{"formula": "Mg₂SeTe", "sg": "No. 160", "xc": "LDA", "remark": "doubtful: it includes the strain energy of another functional's geometry", "formation enthalpy [eV/atom]": -1.01}
{"formula": "Bi₆S₅SeTe₃", "sg": "No. 8", "xc": "LDA", "effective mass of electrons [mₑ]": 0.16}
{"formula": "C₂MoTa₂V", "sg": "No. 156", "case": "neutral point defect Cᵢ, 24 atoms per supercell", "xc": "PBEsol", "mean density of states in a window of roughly ±0.4 eV centred on EF [states/eV per atom]": 0.430}
{"formula": "BeSb₂Si", "sg": "No. 122", "case": "(110) facet, 10.2 Å thick film", "xc": "HSE06", "ionization potential (IP) [eV]": 5.11}
{"formula": "IrPtGe", "sg": "F-43m", "case": "Ni substituting for Pt, 1 in 8", "xc": "HSE06", "mean density of states in a window of roughly ±0.4 eV centred on EF [states/eV per atom]": 0.282}
{"formula": "Al₄As₃GaP₂", "sg": "No. 8", "xc": "mBEEF", "remark": "doubtful", "effective mass of electrons [mₑ]": 0.35}
{"formula": "CsCl-type RhZn", "case": "(110) facet, 18.9 Å thick film", "xc": "v2-sregTM", "remark": "doubtful: the k-mesh, or the interpolation on it, may be too coarse", "mean density of states in a window of roughly ±0.2 eV centred on EF [states/eV per atom]": 0.710}
{"formula": "Ga₃InSTe₃", "sg": "No. 156", "case": "neutral point defect In_{S}, 32 atoms per supercell", "xc": "HSE06+D3(BJ)", "remark": "doubtful: a missing or small moment may come from starting with too little spin, or none", "calculated widest band gap in the vicinity of the Fermi level [eV]": 0.306, "calculated HOMO-LUMO gap [eV]": 0.000, "total magnetization of the cell [μ_B]": 0.000, "maximum local spin moment [μ_B]": 0.000}
{"formula": "LaRh₆Sn₄", "sg": "No. 187", "case": "point defect In_{Sn} (6-fold site), doped with 12.5% indium", "xc": "r2SCAN", "mean density of states in a window of roughly ±0.4 eV centred on EF [states/eV per atom]": 0.485}
{"formula": "LaNiCuGa", "sg": "R3m", "case": "(11-20) surface, 8.4 Å film", "xc": "r2SCAN", "mean density of states in a window of roughly ±0.2 eV centred on EF [states/eV per atom]": 0.738}
{"formula": "BeSe₂Zn", "case": "(010)-oriented slab, film thickness ~8 Å, {110}-oriented with respect to the parent cubic axes", "xc": "r2SCAN", "ionization potential (IP) [eV]": 5.88}
{"formula": "Cl₆In₂RbSc", "sg": "No. 146", "case": "neutral point defect v_{Rb}, 40-atom host supercell, chemical potentials taken from the elemental phases", "xc": "HSE06", "remark": "doubtful: it includes the strain energy of another functional's geometry", "formation energy [eV]": 3.18}